Calculated properties

At the r2SCAN-D4//rev-vdW-DF2 level, solid C9H27ClSi4 (SMILES C[Si](C)(C)[Si](Cl)([Si](C)(C)C)[Si](C)(C)C) (molecular crystal, space group Pa-3, 8 formula units per primitive cell) (remark: the same calculation in rev-vdW-DF2 missed its lab check on differences between like compounds) shows an electronic sublimation energy (no vibrational corrections) of 84.0 kJ mol⁻¹, a latent heat of sublimation at 298 K, estimated by subtracting 2RT from the static energy of 79.1 kJ mol⁻¹ and a D4 dispersion correction to the static sublimation energy of 59.7 kJ mol⁻¹. According to ωB97M-V/SMD//B3LYP-D4, the second transition state in the aqueous cleavage of the Si-O bond of SiF3-OSiH3 (a cluster model of SiO2) by HF2⁻ with NH4⁺ (3 further explicit waters, etchant at 1 mol/L, its parts already together, associative path; at this point: Si-F forms and 3 H transfers) has a WBI(Si–O_leaving) of 0.63, a partial charge on the central Si from IAO population analysis of 2.02 e, an IAO-derived partial atomic charge on the O being displaced of -1.01 e and a Wiberg bond order of the Si–F bond being formed of 0.10. According to RPBE//r2SCAN+rVV10, α-quartz SiO2(0001) with 9.7 geminal silanols per nm², after replacing 3.5 OH per nm² by Cl (1.44 nm² cell) has a shift of the vacuum level from the unmodified surface, relative to the potential deep in the slab of 0.14 eV. According to scalar-relativistic ωB97M-V, a neutral He atom interacting with a neutral Sb atom in vacuum (lowest electronic state found, relative to the separate atoms) (remark: not checked against measurements) has an E_int at R = 2.4 Å of 0.459 eV, an E_int at R = 2.6 Å of 0.256 eV, an E_int at R = 2.8 Å of 0.141 eV, an E_int at R = 3 Å of 0.076 eV and an E_int at R = 3.25 Å of 0.034 eV. According to HSE06-D3(BJ)//r2SCAN+rVV10, the reaction Be (adatom) + Ga (top layer) → Be (top layer) + Ga (adatom) (an adatom's exchange into the top layer) on bare GaP(110) (1.25 nm² cell) (remark: not checked against measurements) has an energy change of the reaction of -0.91 eV. At the r2SCAN+rVV10 level, SiPh(OMe)3 adsorbed on Si(100)-(2×1), with one H on each dimer atom (coverage 0.42 per nm², intact) (remark: not checked against measurements) shows an E_slab+ads − E_slab − E_ads,free of -0.51 eV. According to rev-vdW-DF2, Cu(111) with an adlayer of F atoms (0.9 nm² cell) has a work function of the adsorbate-covered surface at 8.9 per nm² of 7.08 eV, a Bader net charge per adsorbed species (mean) at 8.9/nm² of -0.65 e, a work function of the adsorbate-covered surface at 11.1 per nm² of 7.68 eV, a Bader net charge per adsorbed species (mean) at 11.1/nm² of -0.63 e, a work function of the adsorbate-covered surface at 13.3 per nm² of 8.25 eV and a Bader net charge per adsorbed species (mean) at 13.3/nm² of -0.62 e. According to rev-vdW-DF2, CHNH* → CNH* + H* on the Mo/N-terminated β-Mo2N(001) surface (remark: this method missed its lab check) has an activation barrier relative to the adsorbed reactant of 0.58 eV.